Computed values

When the reaction Ir(hfac)(CO)2* → Ir(CO)2* + hfac* on Ir(111) precovered with 5.6 NH per nm² (1.61 nm² cell, hfac: hexafluoroacetylacetonate) is calculated with r2SCAN+rVV10//rev-vdW-DF2 (remark: the same calculation in rev-vdW-DF2 missed its lab check on clean surfaces' barriers; the layer has a lower arrangement that the search missed; the barrier may be too high, as the path starts above the reactants' lowest state; counts from the reactant's rearranged layer; the top may be too high, as its layer is in a higher form than the reactant's; the search may have missed a lower arrangement of the layer), the energy of the transition state relative to the gas-phase reactant is -1.85 eV.